First-principles data

[optB88-vdW] (101) Rh5AgIn4 surface [P4/mmm, #123], slab thickness = 12.5 Å (remark: doubtful: it includes the strain energy of another functional's geometry): surface energy γ = 1.9 J/m2
[LDA] (10-10) Ti6In2N surface [P-3m1, #164], slab thickness = 5.1 Å (remark: doubtful: it includes the strain energy of another functional's geometry): surface energy γ = 1.9 J/m2